Computed values

| crystal | space group | system | functional | density of states within about 0.4 eV of the Fermi level [states/eV per atom] |
|---|---|---|---|---|
| LaBaSi2 | P2_1/m, monoclinic | lutetium-for-barium substitution, 1 of 8 replaced | r²SCAN+SOC | 0.646 |